First-principles data

1. rutile GeO2 in P42/mnm: r²SCAN effective mass of electrons in the (001) plane 0.30 m0, effective mass of electrons along the crystallographic c axis 0.23 m0
2. KTlFe2Cl8 in C2/m: r²SCAN+U+rVV10 electron effective mass along a direction 19° from [101] 35 m0, electron effective mass along a direction 17° from [10−1] 47 m0
3. tetragonal CaCu₂F₆ in I4/mmm, #139: r²SCAN effective mass of electrons in the (001) plane 4.7 m0, effective mass of electrons along the crystallographic c axis 2.8 m0
4. monoclinic AgAsO₅V in P2₁/c, #14: r²SCAN+U effective mass of electrons along the crystallographic c axis 1.3 m0, electron effective mass perpendicular to the bc plane 30 m0
5. monoclinic AgClS₂ in C2/m, #12: r²SCAN+rVV10 effective electron mass at 15° to the ab-plane normal 0.19 m0, electron mass parallel to the b-axis 0.39 m0, conduction-band effective mass at 15° from the a axis 3.4 m0
6. monoclinic C₈H₁₂CaN₂O₈ in P2₁/c, #14: r²SCAN+rVV10 electron mass parallel to the b-axis 2.2 m0, effective electron mass in the a direction 3.0 m0
7. rhombohedral As₃Hf₂KO₁₂ in R-3c, #167: r²SCAN effective mass of electrons in the (001) plane 0.53 m0, effective mass of electrons along the crystallographic c axis 0.62 m0
8. Rb3Mg2H7 in I4/mmm: r²SCAN effective mass of electrons in the (001) plane 0.65 m0, effective mass of electrons along the crystallographic c axis 9.8 m0
9. monoclinic F₅LuRa in C2/c, #15: r²SCAN electron effective mass along a direction 11° from [10−1] 0.45 m0, electron mass parallel to the b-axis 0.46 m0, electron effective mass along a direction 5° from [101] 0.48 m0
10. Na2VCl4 in Cmmm: r²SCAN+U effective mass of electrons along the crystallographic c axis 1.5 m0, effective electron mass in the a direction 4.1 m0
11. C2H9N2O5PTi in P21/c: r²SCAN+U+rVV10 electron mass parallel to the b-axis 1.6 m0, effective mass of electrons along the crystallographic c axis 7.5 m0
12. rhombohedral AgK₃S₂ in R-3c, #167: r²SCAN+rVV10 effective mass of electrons in the (001) plane 0.65 m0, effective mass of electrons along the crystallographic c axis 0.28 m0
13. monoclinic CsHSeSiTe in Cm, #8: r²SCAN+rVV10 electron mass parallel to the b-axis 0.12 m0, electron effective mass at 4° from the c axis 0.87 m0, conduction-band effective mass 4° off the bc-plane normal 12 m0
14. rhombohedral La₆O₁₂Te in R-3, #148: r²SCAN effective mass of electrons in the (001) plane 0.98 m0, effective mass of electrons along the crystallographic c axis 2.3 m0
15. monoclinic Er₂K₂NpSe₆ in C2/m, #12: r²SCAN+rVV10 effective electron mass in the a direction 3.5 m0, electron mass parallel to the b-axis 5.0 m0
16. orthorhombic AlO₄V in Cmcm, #63: r²SCAN effective electron mass in the a direction 3.8 m0, electron mass parallel to the b-axis 4.1 m0, effective mass of electrons along the crystallographic c axis 9.4 m0